| crystal | system | method | remark | result |
|---|---|---|---|---|
| Al1 N1 | oxygen-lithium pair (O_{N}–Li_{Al}), charge 0, spin 1/2, about Cs symmetry, nucleus: Al with 4 N at 1.87 to 1.91 Å, 1.89 Å from the atom with the most spin, mean of 2 alike | PBEsol on HSE06 geometries | - | ²⁷Al C_Q 5.11 MHz; Voronoi spin population of the atom -0.001 electrons |
| O vacancy with 2 neighboring O replaced by 2 N, near the a-HfO₂/a-SiO₂ interface | 1.2 Å into the a-HfO₂ from interface 1 | DFT-HSE06 | one site in one model; involves a charge at which two N have bonded as N2 or its anion; the defect moves or rebonds away from this site; an unsure charge correction; this method missed its lab check | thermodynamic transition level ε(+6/+5) relative to the valence band maximum of amorphous HfO₂ 1.73 eV |